According to DFT-r2SCAN, LaAuIn₃ (space group I4mm) has a mean Bader charge (La) of 1.54 e, a mean Bader charge (Au) of -1.30 e and a mean Bader charge (In) of -0.08 e.

At the DFT-r2SCAN level, NH₄Ge₃O₄(BO₄) (space group P-1) shows an energy above hull of 7 meV/atom, a cohesive energy of 4.74 eV/atom and a density of 3.44 g/cm³.

According to DFT-r2SCAN, AgCuF₄ (space group C2/c) has an electron density of states mass of 3.2 m_e, an effective density of conduction states at 300 K of 1.4e+20 per cm³, a distance to the next conduction band of 0.00 eV, a hole mass of 6.6 m_e, a hole density of states mass of 16 m_e and an effective density of valence states at 300 K of 1.6e+21 per cm³.

According to DFT-r2SCAN, bismuth orthoborate (space group P2₁/c) has an elastic constant (C46) of -24.1 GPa.

According to r²SCAN shifted to the HSE06 gap, Li2HfS3 (space group C2/c) has a refractive index at long wavelengths of 2.56, an electronic permittivity of 6.53, a refractive index at 589 nm of 2.76, a birefringence at long wavelengths of 0.128, a birefringence at 589 nm of 0.185 and an onset of direct absorption at 1 per μm of 2.90 eV.

At the DFT-r2SCAN level, Sc₃Ni₂PdSn₃ (space group P-62m) shows an interband ε2 (0.5 eV) of 1.6, an interband ε2 (0.75 eV) of 12, an interband ε2 (1 eV) of 41, an interband ε2 (1.25 eV) of 27, an interband ε2 (1.5 eV) of 23 and an interband ε2 (2 eV) of 25.

According to DFT-r2SCAN, HfTi₄Mn (space group C2/m) has a reflectance (450 nm) of 57 %, a reflectance (550 nm) of 57 %, a reflectance (633 nm) of 56 % and a reflectance (650 nm) of 56 %.

At the DFT-r2SCAN level, Nd₃OsO₇ (space group Cmcm) shows a shear modulus of 75.2 GPa, a Young's modulus of 191 GPa, a Poisson ratio of 0.27, a density of 7.91 g/cm³, a hydrostatic bulk modulus of 134 GPa and a universal anisotropy index of 0.42.